Computed values

U3N5 (C2/m) was studied in r2SCAN meta-GGA (remark: the magnetic order is undecided), where its maximum magnetic moment on an individual atom equals 1.00 μ_B, its J_s equals 0.31 T, its absolute spin polarisation at the Fermi level equals 100 % and its energy change from FM to the most stable non-FM ordering equals 3 meV per magnetic atom.

MnBe2Sb (No. 129) was studied in r²SCAN+rVV10, where its volume per atom equals 14.5 Å^3/atom.

Within GGA-PBEsol, ScTi14FeC15H (No. 119) is found to have a maximum magnetic moment on an individual atom of 1.20 μ_B, a J_s of 0.05 T, an absolute spin polarisation at the Fermi level of 23 % and an energy change from FM to the most stable non-FM ordering of 7 meV per magnetic atom.

MnTaN (No. 129) (j: 1.0, double counting: following, bands: r2scan, kelvin: 600) was studied in r²SCAN+DMFT at 600 K with J = 1 eV, paramagnetic, where its energy gap from paramagnetic DMFT equals 0.0 eV and its highest DMFT-calculated instantaneous local moment along the quantization axis equals 2.78 μ_B.